DFT results

Q: What does r2SCAN+rVV10 give for one Sb atom on free-standing pristine monolayer 1H-WSe2 (where it lands)?
A: The Sb Bader charge is 0.05 e, the atomic moment of antimony by Hirshfeld analysis is 2.69 μB, the total spin moment of the cell is 3 μB and the shortest Sb–Se distance d$_{min}$ is 3.67 Å.

Q: What does r2SCAN+rVV10 give for one antimony adatom on unsupported graphene with a 555–777 reconstructed divacancy (where it lands)?
A: The Sb Bader charge is 0.42 e and the shortest Sb–C distance d$_{min}$ is 2.29 Å.